Compound	Method	Remark	Ev(film) - Ev(substrate) [eV]	Ec(film) - Ec(substrate) [eV]
cubic BaO(100)/orthorhombic RuAs2(101) heterostructure	r²SCAN+rVV10 with HSE06 band edges	-	-1.94	0.29
R-3m KPrO2(0001) on P42/nmc HfO2(101)	r²SCAN+rVV10 with HSE06 band edges	4f levels left out	5.22	3.94
I-43m Li3NbO4(110) on P212121 BaSiO3(001)	r²SCAN+rVV10 with HSE06 band edges	-	0.02	-0.96
hexagonal Ba4Ta2O9(10-12)/orthorhombic Mg2SiO4(100) heterostructure	r²SCAN+rVV10 with HSE06 band edges	-	0.67	-0.51